Computed values

PBE gives a sheet of Ge2SSe (remark: doubtful) a cell parameter along the b axis of 4.311 Å. r2SCAN gives Al1 Ga1 N1 P1 in Pm (under +2.25% shear between [001] and [100]) a strain energy of 1.400 meV atom⁻¹ and a shear component of the stress tensor of 1.290 GPa.